* interstitial N solute at the [001] Σ5 (210) symmetric tilt grain boundary in L1₂-structured Al<sub>3</sub>Sc, one solute atom per 1.12 nm²: r²SCAN (remark: not checked against measurements) segregation energy at the most stable site, relative to an interstitial site in bulk Al<sub>3</sub>Sc (negative = favourable) -0.75 eV